Calculated properties

crystal, symmetry, system, functional, remark, result
carbon-bridged OSG (SiCOH) with bridging CH₂:O = 1:3 (model Si₃₂C₁₆O₄₈H₃₂), -, "reaction Si-C + CH3OH → Si-OCH3 + H-C of one molecule with one Si-C bond, averaged over 3 representative bonds", PBE0-D3(BJ) on r2SCAN+rVV10 geometries, the same calculation in r2SCAN+rVV10 missed its lab check on reaction energies; the glass is a bond-switching model, "ΔrE relative to the infinitely separated molecule and glass, negative if exoergic -0.22 eV"
amorphous Ga-Zn mixed oxide with a molar Ga-to-Zn ratio of 5:1, -, "H atom (of a hydroxyl; nearest O at 0.967 and 2.47 Å; its O has Ga at 2.02 Å (which has 5 O), Ga at 2.04 Å (5 O)) at interstitial H (charge -1; as a hydroxyl; nearest metals Ga at 2.4 Å, Ga at 2.5 Å, Ga at 2.9 Å, Ga at 3.0 Å and Ga at 3.2 Å)", HSE06 on r2SCAN geometries, "such values missed their lab check, which had only other elements; a learned potential made the glass; metals trap two of the electrons; includes a lasting rearrangement of the glass", ²H quadrupole coupling C_Q (eQV_zz/h) 0.301 MHz; asymmetry ηQ of the quadrupole coupling tensor 0.02
"Ge(100)-(2×1), with one OH and one H on each dimer, and every OH on the same side of the row", -, "reaction O-H* + ZrCp(NMe2)3 → O-Zr(C5H5)(NMe2)2* + HNMe2 (first ligand exchange), 1.28 nm² cell", ωB97M-V//r2SCAN+rVV10, r2SCAN+rVV10 missed its lab check on barriers; no saddle was found; the barrier from the intact adsorbed state is unknown, overall energy barrier including desorption (largest rise from any state to a later one) 0.86 eV
tetragonal SrTiO3, I4/mcm, "Al on Ti's site next to F on O's site, charge +1, spin 1/2, on the O site with 4 Sr and 2 Ti at a mean 2.49 Å, about C1 symmetry, nucleus: Ti with 6 O at 1.85 to 2.18 Å, 2.18 Å from the atom with the most spin", HSE06, some of the distortion may be the host's own, ⁴⁷Ti Fermi contact term a_iso 1.01 MHz; dipolar hyperfine constant T for ⁴⁷Ti (A∥ = a_iso + 2T) -0.26 MHz; quadrupole coupling constant eQV_zz/h for titanium-47 21.7 MHz; asymmetry of the EFG tensor 0.43; local spin population from Voronoi analysis -0.009 electrons; Nd↑ − Nd↓ in the atom's PAW sphere -0.009 electrons
CoF₂ surface with (110) orientation, -, "reaction Co(acac)* + F* → Co vacancy + CoF(acac)(g) at a top Co atom (originally bonded to 5 F), periodic surface cell, 1.25 nm² in area", RPBE//r2SCAN+rVV10, not checked against measurements; its electronic state is in doubt, desorption energy of the volatile etch product 1.09 eV
O interstitial in low-density amorphous InGaZnO₄ (5.53 g/cm³), -, "at a site where it rests at charge 0 as a peroxide ion, with O bonded to Zn at 2.00 Å, In at 2.16 Å, and O bonded to Zn at 2.06 Å, Zn at 2.11 Å, In at 2.28 Å, Fermi level at the conduction band minimum, against ½O2", DD-PBE0, "a learned potential made the glass; not checked against measurements, and a related check on crystals missed; one site in one model; includes a lasting rearrangement of the glass", defect formation energy E^f[X^q] for q = -2 -1.99 eV
amorphous Ga-Zn mixed oxide with a molar Ga-to-Zn ratio of 1:1, -, "Ga atom (bonded to 4 O; to 5 O without the defect; 3.81 Å from the defect) at an O vacancy (charge 0; the missing O was bonded to 4 Zn; nearest metals Zn at 1.8 Å, Zn at 1.8 Å, Zn at 1.9 Å, Zn at 3.0 Å and Ga at 3.3 Å)", HSE06 on r2SCAN geometries, such values missed their lab check; a learned potential made the glass, ⁷¹Ga quadrupolar coupling constant C_Q 17.6 MHz
hydroxylated wurtzite ZnO(0001) (5.6 bridging OH/nm²), -, "I atom (in I3Sn; bonded to Sn) of the adsorbed product of the step O-H* + SnI4 → O-SnI3* + HI, adsorbed at a surface density of 0.92 × 10¹⁴ per cm²", r2SCAN on r2SCAN+rVV10 geometries, "the slab has an unscreened polarization field; the product may have lower forms; less sure, as electrons probably drifted into a level that the hole pulls down", "Bader atomic charge q(I) in the core-hole final state, hole charge counted 0.21 e; extra electrons in the adsorbate's Bader volumes with the core hole relative to the ground state (overestimate of charge transfer) 0.38"
[V(H₃SiO₄)(H₂O)₅]²⁺ dissolved in water, -, "octahedral, triplet, ligand bound by 1 O, protonated at O ×3; ligand, in any protonation state: silicate", ωB97M-V/SMD//B3LYP-D4 with no outer waters, -, highest occupied molecular orbital (HOMO) energy -10.120 eV; E(LUMO) (may correspond to a diffuse state) -0.623 eV; gas-to-solution transfer energy (continuum solvent model) -903.8 kJ/mol; dipole moment in the center-of-mass frame 15.19 D
substitutional As on the Ga site near the interface of Al₂O₃ on cation-terminated In₀.₅Ga₀.₅As(001), -, "3.1 Å beneath interface 1 in In₀.₅Ga₀.₅As, upper cation-terminated (001) In₀.₅Ga₀.₅As–Al₂O₃ interface", HISS, one site in one model; the defect moves or rebonds away from this site; the same calculation in HSE06 missed its lab check, thermodynamic charge-state transition energy (+1/0) from the valence band top of In₀.₅Ga₀.₅As 0.54 eV
theta-tantalum(III) nitride, P6̄m2, "Au–vacancy pair moving on the Ta sublattice, path: the lowest for long-range travel within one plane", PBEsol, not checked against measurements, migration energy 2.93 eV
amorphous In-Zn mixed oxide with a molar In-to-Zn ratio of 1:3, -, "O atom (bonded to 1 In and 3 Zn; 2.48 Å from the defect) at interstitial H (charge -1; as H on metal; nearest metals Zn at 1.6 Å, Zn at 1.7 Å, Zn at 2.7 Å, In at 2.9 Å and Zn at 3.2 Å)", r2SCAN, such values missed their lab check; a learned potential made the glass; usually not the lowest form at this charge; includes a lasting rearrangement of the glass, nuclear quadrupole coupling constant C_Q of ¹⁷O -1.37 MHz; asymmetry ηQ of the quadrupole coupling tensor 0.89
adsorbed Fe monomer at a type-B step (triangular microfacet) on Rh(111), -, -, PBEsol, the same calculation in r2SCAN+rVV10 missed its lab check on barriers, "activation energy for adatom hopping on the upper terrace 0.212 eV; migration barrier along the step bottom, by hopping 0.463 eV; barrier for adatom descent by rolling over the step edge, from the upper-edge site 0.696 eV; ESB for a descending hop (descent transition state relative to terrace transition state) 0.563 eV; step-descent barrier by exchange, from the upper step edge 0.400 eV; Ehrlich-Schwoebel (ES) barrier, exchange mechanism, as descent saddle minus terrace saddle 0.267 eV"
the gas-phase dissociative ionization e⁻ + PdCp(allyl) → Pd(allyl) + Cp⁺ + 2 e⁻, -, -, CCSD(T)//ωB97X-D3(BJ), not checked against measurements, thermodynamic threshold energy at 0 K 11.92 eV
gaseous SnH3(OMe), -, name: trihydrido(methoxo)tin, binary-encounter-Bethe (BEB) theory on G0W0 levels//ωB97X-D3(BJ), not checked against measurements, electron-impact TICS at 100 eV 9.62 Å²; electron-impact TICS at 200 eV 7.51 Å²; electron-impact TICS at 500 eV 4.35 Å²; electron-impact TICS at 1000 eV 2.62 Å²
zinc-blende aluminium arsenide, F4̄3m, "H interstitial next to a vacancy on the As sublattice, Cs geometry, charge q = -1", RPBE at r2SCAN's lattice, -, shortest defect bond length d_H-Al from a single-k-point calculation in the 64-site supercell 1.643 angstrom
zinc-blende indium monophosphide, F4̄3m, "Sr atom occupying an In lattice site, defects of charge -1 at 1 × 10²⁰ cm⁻³, no scattering by free electrons or holes", HSE06 (partly with r2SCAN force constants) + T-matrix and Boltzmann transport, the same calculation in r2SCAN missed its lab check on dopants that give free carriers; the defect's scattering is probably a little low, "κL (300 K, boundary MFP 20 nm) 3.78 W/(m K); κL (300 K, boundary MFP 100 nm) 8.09 W/(m K); κL (300 K, boundary MFP 1000 nm) 14.8 W/(m K)"
Y at an Ru site in a-Ru₈₀P₂₀, -, averaged over sites, r2SCAN, a learned potential made the glass, q_Bader(Y) 1.57 e; volume enclosed by the zero-flux surfaces around Y 12.4 Å³; Y magnetic moment 0 Bohr magnetons; first-neighbour distance of the Y atom 2.71 angstrom
"thermal (plasma-free) ALD of Ni on Ni(111), NiCl₂ + SiH₄ chemistry", -, "doses: 10 Pa for 2 s then 100 Pa for 10 s, with 5 s purges", a mean-field microkinetic model on rev-vdW-DF2 (worse than guessing on published processes), "this model missed its lab check; growth may be false or begin too cold, as the functionals may put it too far downhill; some by-products' volatility is assumed; self-limited growth", net growth per cycle (GPC) of Ni at 300 °C 29 atoms/nm²
the product complex of the gas-phase ligand exchange Ta(CH3)3Cl2 + Zn(C2H5)2 → Ta(C2H5)(CH3)2Cl2 + Zn(C2H5)(CH3), -, singlet, ωB97X-D3(BJ), -, "ΔS(298 K, 1 bar) relative to separated reactants -163.0 J/(mol K); Σq_Hirshfeld (atoms of reactant 1) -0.10 e"
a free-standing (111) film of 6 cation layers cut from polar orthorhombic (Pca21) HfO2, -, "polar axis c, 1×2 cell, with 2 × (OH⁻ added on the positive face and H⁺ added on the negative face), doped with 2 Y for Hf and 1 O vacancy per 90 Å² cell, dopants in the outermost cation layer at the polarization's positive face", r2SCAN+rVV10, this method missed its lab check, "E_seg (vs. film center, negative = favorable) -1.748 eV per Y"
"anatase TiO₂(001) fluorinated with 4.7 terminal F nm⁻², with 2.3 O nm⁻² each exchanged for 2 F", -, "periodic surface cell, 1.28 nm² in area", r2SCAN+rVV10, "a rebuilt layer, which a real surface needn't reach", "mean Bader charge before modification of surface Ti bonded to 1 F of the added atoms 2.34 e; average Bader charge on surface Ti atoms with 1 added F, after surface modification 2.40 e; mean Ti–O back-bond length before modification, for back bonds that stay intact, surface Ti bonded to 1 of the added F 1.939 angstrom; dbb(Ti–O), mean over intact back bonds, after modification, surface Ti bonded to 1 added F 1.948 angstrom"
P on Si's site near the interface of SiO2 on Si3N4, -, "0.9 Å into the amorphous SiO2 from interface 2, at a site bonded to 1 N + 3 O, Fermi level at the VBM of amorphous Si3N4, against black P and Si", r2SCAN, one site in one model; not checked against measurements, E^f (q = +1) 1.91 eV; E^f (q = 0) 3.73 eV; E^f (q = -1) 5.42 eV
amorphous Ga-Zn mixed oxide with a molar Ga-to-Zn ratio of 1:2, -, "Zn atom (bonded to 4 O; 3.91 Å from the defect) at interstitial H (charge +1; as a hydroxyl; nearest metals Ga at 2.4 Å, Zn at 2.4 Å, Zn at 2.5 Å, Zn at 2.9 Å and Zn at 3.0 Å)", HSE06 on r2SCAN geometries, such values missed their lab check; a learned potential made the glass; includes a lasting rearrangement of the glass, ⁶⁷Zn quadrupolar coupling constant C_Q 28.8 MHz
"hydroxylated α-Al2O3(0001), with 15.3 bridging OH per nm²", -, "O atom (in C4H10AlO3; bonded to H, O and Al; donating an H bond to O) of the adsorbed product of the step O-AlEt2* + O3 → O-AlEt(CH2CH2-OOOH)* (earlier: AlEt3 monomer binds at O-H and loses Et as C2H6), coverage 0.73 per nm²", r2SCAN on r2SCAN+rVV10 geometries, the product may have lower forms, Bader atomic charge q(O) in the electronic ground state -0.76 e
Ge(001)-(2×1):H, -, "reaction Si3H8(g) + H* → Si2H5* + SiH4(g) (exchange with a surface group; the molecule's Si atom gives one of its own H atoms to the leaving group, and takes the surface's) at a surface Sn atom next to Ge, slab model with a 2.56 nm² lateral cell", HSE06-D3(BJ)//r2SCAN+rVV10, not checked against measurements; a lower path may exist, Ea from the adsorbed state 1.74 eV; saddle-point energy relative to the separated reactants 1.06 eV; reverse activation energy from the adsorbed products 2.02 eV; overall energy barrier including desorption (largest rise from any state to a later one) 1.74 eV
"adsorbed NH₂ → adsorbed NH + adsorbed H on η2-CuAl(001) with Al/Cu termination, lattice axes labelled so that b < c < a", -, -, r2SCAN+rVV10//rev-vdW-DF2, not checked against measurements, reaction energy for separately adsorbed reactants and products 0.89 eV
"hydroxylated bixbyite Y2O3(111), with 3.1 bridging OH per nm²", -, "reaction O-H* + Ti(NMe2)4 → O-Ti(NMe2)3* + HNMe2 (first ligand exchange), 1.94 nm² cell", HSE06-D3(BJ)//r2SCAN+rVV10, not checked against measurements; other bonds change too, "pre-reaction adsorption energy, negative when bound -2.49 eV"
diamond cubic elemental silicon, Fd3̄m, "O interstitial next to a F interstitial, μ_tot(q = +1) = 0 μB, μ_tot(q = 0) = 1 μB", DD-r2SCAN, one charge is never the lowest (negative U); from an extrapolated curve; such values missed their lab check, "reorganisation energy λ for q = 0, starting at the q = +1 equilibrium geometry 0.29 eV; Huang–Rhys factor S for relaxation in charge state 0 from the geometry of charge state +1 14"
tetragonal MoSi₂(110) ∥ 3C-SiC(111) (Si-terminated) coincidence interface with Mn on an Si site, -, "A = 0.71 nm² per solute, coincidence lattice of 4:9 surface meshes, azimuthal rotation 0.1°, SiC strained by -2% and -2.3%", r2SCAN, "not checked against measurements; an idealized interface, with no sites tried inside the SiC", impurity segregation energy at the most favourable site with respect to a substitutional lattice site in bulk MoSi₂ (negative = exothermic) -1.02 eV
monoclinic (P21/c) HfO2 with La on 3.12% of the cation sites and V on 3.12% of the cation sites, -, "stress-free, one quasi-random Hf30LaVO64 cell", HSE06, -, direction-averaged clamped-strain static permittivity 19.3; smallest principal component of the clamped static dielectric tensor 15.4; middle eigenvalue of the static dielectric tensor at fixed strain 19.7; highest principal static relative permittivity at constant strain 22.7
amorphous In-Zn mixed oxide with a molar In-to-Zn ratio of 5:1, -, "In atom (bonded to 6 O at 2.11 to 2.24 Å), undefected host, quenched structure no. 7", LAK on r2SCAN geometries, "such values missed their lab check, which had only other elements; a learned potential made the glass", ¹¹⁵In quadrupolar coupling constant C_Q 114 MHz